Calculated properties

cubic monocalcium silicate perovskite [Pm-3m] / WC / me*: 0.39 m₀
Pb5GeSe3S3 [P4/mmm] / PBEsol (remark: without LO-TO splitting) / highest optical phonon frequency at Γ: 186 cm⁻¹
CsHgTlCl6 [P312], +1% uniaxial strain along [11-20] / mBJ / me*: 2.42 m₀
Ba2GeSe2S2 [P2_1/m] / SevenNet-l3i5 (machine-learned potential) / formation energy from the elements: -1.41 eV per atom
Nb3Si5C8 [P3m1] / MGGAC / calculated bandgap: 0.00 eV
Fe-Pt-Pd compound FePtPd2 [P3m1], at the lattice parameters of FeCoPd2 / r²SCAN / density of states N(E) averaged over approximately EF ± 0.2 eV: 0.779 states/eV per atom / ⟨vF⟩: 4.092 10⁵ m/s / spin polarisation near the Fermi level: -20.26 % / highest spin magnetic moment among all atomic sites: 3.076 μ_B
Hf2ZrSiC4 [P3m1], P3m1 ordered phase, 20% dissimilar pairs / RS-DDH+SOC / calculated bandgap: 1.55 eV
Mg-Gd-Ag compound Mg2GdAg [I4/mmm] / HSE12s / density of states N(E) averaged over approximately EF ± 0.4 eV: 0.443 states/eV per atom / highest spin magnetic moment among all atomic sites: 7.439 μ_B